Calculated properties

When Li4(OH)3Br (P21/m) is calculated with DFT-HSE06, the ΔEf is -1.64 eV atom⁻¹.
When Fe3SnGe2 (P6/mmm) is calculated with DFT-r2SCAN, the ΔEf is 0.04 eV atom⁻¹.
We ran r2SCAN+U+rVV10 on Fe3H9S2O15 (P1) and found that its ΔEf is -1.39 eV atom⁻¹.
When Mn4N3 (P4/mmm) is calculated with DFT-r2SCAN, the ΔEf is -0.57 eV atom⁻¹.
We ran DFT-r2SCAN on weberite-type Gd3NbO7 (Cmcm) and found that its ΔEf is -3.54 eV atom⁻¹.
We ran r2SCAN+U on Fe9Ti3O16 (P-1) and found that its ΔEf is -2.10 eV atom⁻¹.
We ran r2SCAN+rVV10 on K2SnAs2Se6 (P-3) and found that its ΔEf is -0.66 eV atom⁻¹.
We ran DFT-r2SCAN on Sc3GeS2 (Immm) and found that its ΔEf is -1.76 eV atom⁻¹.
When LiBaAgAs2 (I-4m2) is calculated with DFT-r2SCAN, the ΔEf is -0.83 eV atom⁻¹.
We ran DFT-r2SCAN on Ca2CoRu3B4 (P-4m2) and found that its ΔEf is -0.38 eV atom⁻¹.
We ran r2SCAN+rVV10 on CsAl3(Se2O5)3(SeO3)2 (P-62c) and found that its ΔEf is -1.50 eV atom⁻¹.
When LaPd5Sb (R-3) is calculated with r2SCAN+rVV10, the ΔEf is -0.69 eV atom⁻¹.
When TiNb2C2 (R-3m) is calculated with DFT-r2SCAN, the ΔEf is -0.77 eV atom⁻¹.
We ran r2SCAN+D4 on C4H2O2SCl2 (C2/c) and found that its ΔEf is -0.19 eV atom⁻¹.
We ran DFT-r2SCAN on BiAlTeO6 (P312) and found that its ΔEf is -1.83 eV atom⁻¹.
We ran DFT-r2SCAN on KLiF2 (C2/c) and found that its ΔEf is -3.02 eV atom⁻¹.